DFT results

Calculations on Ti on Mo's site beside O on S's site in free-standing monolayer 2H-MoS2 with r2SCAN+rVV10 (remark: a lower bound, as the guest's own compounds aren't counted; not checked against measurements) yield a formation energy when neutral (Mo-rich, with Ti from hcp Ti and O from O2 gas) of -3.40 eV and a formation energy when neutral (S-rich, with Ti from hcp Ti and O from O2 gas) of -4.79 eV.

Calculations on In on Sn's site in free-standing monolayer SnO with r2SCAN+rVV10 (remark: a lower bound, as the guest's own compounds aren't counted; not checked against measurements) yield a formation energy when neutral (Sn-rich, with In from solid In) of 0.69 eV and a formation energy when neutral (O-rich, with In from solid In) of -1.94 eV.

With rev-vdW-DF2, we obtain for substitutional defect Cu_In in an unsupported InSe sheet one monolayer thick (remark: not checked against measurements) a formation energy when neutral (from fcc Cu and solid In) of 1.57 eV.

Calculations on Ta on Mo's site beside an adatom of H in free-standing monolayer 2H-MoSe2 with r2SCAN+rVV10 (remark: the same atoms are lower as another defect; a lower bound, as the guest's own compounds aren't counted; not checked against measurements) yield a formation energy when neutral (Mo-rich, with Ta from bcc Ta and H from H2 gas) of 0.19 eV and a formation energy when neutral (Se-rich, with Ta from bcc Ta and H from H2 gas) of -1.85 eV.

Calculations on S_W in freestanding 1L WS₂ (2H phase, biaxial strain ε = +2%) with hybrid DFT (HSE06) (remark: not checked against measurements) yield a formation energy when neutral (from α-S and bcc W) of 6.35 eV, a formation energy when neutral (W-rich) of 7.70 eV and a formation energy when neutral (S-rich) of 3.65 eV.

With rev-vdW-DF2, we obtain for As on Se's site in free-standing monolayer 2H-WSe2 (remark: depends on the cell's size; a carrier spreads over the cell; not checked against measurements) a formation energy when neutral (from solid As and solid Se) of 1.62 eV.

Calculations on Ta on Zr's site in free-standing monolayer 1T-ZrSe2 with rev-vdW-DF2 (remark: a lower bound, as the guest's own compounds aren't counted; not checked against measurements) yield a formation energy when neutral (Zr-rich, with Ta from bcc Ta) of 2.04 eV and a formation energy when neutral (Se-rich, with Ta from bcc Ta) of -1.86 eV.

Calculations on Ta on Zr's site beside an adatom of H in free-standing monolayer 1T-ZrS2 with rev-vdW-DF2 (remark: not checked against measurements) yield a formation energy when neutral (from bcc Ta, H2 gas and hcp Zr) of 2.68 eV.

Calculations on O-for-Se substitution in a suspended 2H Janus MoSSe monolayer with rev-vdW-DF2 (remark: not checked against measurements) yield a formation energy when neutral (from O2 gas and solid Se) of -1.88 eV.

Calculations on an adatom of Cl on free-standing monolayer 1T-SnS2 with r2SCAN+rVV10 (remark: not checked against measurements) yield a formation energy when neutral (from Cl2 gas) of 0.55 eV.

With r2SCAN+rVV10, we obtain for P on Se's site in free-standing monolayer 1T-SnSe2 (remark: a lower bound, as the guest's own compounds aren't counted; not checked against measurements) a formation energy when neutral (Sn-rich, with P from black P) of 1.53 eV and a formation energy when neutral (Se-rich, with P from black P) of 2.09 eV.

Calculations on h-BN (monolayer, free-standing), defect: I_N with rev-vdW-DF2 (remark: a lower bound, as the guest's own compounds aren't counted; not checked against measurements) yield a formation energy when neutral (B-rich, with I from solid I) of 3.33 eV and a formation energy when neutral (N-rich, with I from solid I) of 5.88 eV.

With r2SCAN+rVV10, we obtain for substitutional defect Mg_Ga in an unsupported GaS sheet one monolayer thick (remark: not checked against measurements) a formation energy when neutral (from hcp Mg and solid Ga) of 0.16 eV.

With hybrid DFT (HSE06), we obtain for rhenium occupying one zirconium site in a single layer of β-ZrNCl in vacuum (remark: depends on the cell's size; a hybrid suits the metal reservoir poorly; not checked against measurements) a formation energy when neutral (from hcp Re and hcp Zr) of 7.19 eV.

Calculations on Nb on Hf's site beside a vacancy of S in free-standing monolayer 1T-HfS2 with rev-vdW-DF2 (remark: depends on the cell's size; a lower bound, as the guest's own compounds aren't counted; not checked against measurements) yield a formation energy when neutral (Hf-rich, with Nb from bcc Nb) of 2.80 eV and a formation energy when neutral (S-rich, with Nb from bcc Nb) of 0.44 eV.

With r2SCAN+rVV10, we obtain for an adatom of F on free-standing monolayer antimonene (buckled honeycomb) (remark: not checked against measurements) a formation energy when neutral (from F2 gas) of -2.26 eV.

Calculations on a single F atom adsorbed on free-standing puckered GeS monolayer with r2SCAN+rVV10 (remark: not checked against measurements) yield a formation energy when neutral (from F2 gas) of -2.38 eV.

With rev-vdW-DF2, we obtain for a vacancy of W in free-standing monolayer WSSe (Janus 2H) (remark: not checked against measurements) a formation energy when neutral (from bcc W) of 5.63 eV.

With hybrid DFT (HSE06), we obtain for an adatom of H on free-standing monolayer 1T-HfSe2 (remark: depends on the cell's size; not checked against measurements) a formation energy when neutral (from H2 gas) of 1.27 eV.

With r2SCAN+rVV10, we obtain for Br_S defect in a free-standing 1T-PtS₂ monolayer (remark: not checked against measurements) a formation energy when neutral (from solid Br and α-S) of 0.93 eV.

Calculations on free-standing 1T-PtSe₂ ML with SH in place of one Se atom with rev-vdW-DF2 (remark: not checked against measurements) yield a formation energy when neutral (from α-S, H2 gas and solid Se) of 0.70 eV.

Calculations on a vacancy of Se beside a vacancy of Se across the layer in free-standing monolayer GeSe (puckered) with rev-vdW-DF2 (remark: the same atoms are lower as another defect; not checked against measurements) yield a formation energy when neutral (from solid Se) of 3.24 eV, a formation energy when neutral (Ge-rich) of 2.66 eV and a formation energy when neutral (Se-rich) of 3.24 eV.

With r2SCAN+rVV10, we obtain for the cross-layer Mo_TeV_Te complex in suspended monolayer 2H-MoTe₂ (remark: not checked against measurements) a formation energy when neutral (from bcc Mo and solid Te) of 5.97 eV, a formation energy when neutral (Mo-rich) of 5.31 eV and a formation energy when neutral (Te-rich) of 6.63 eV.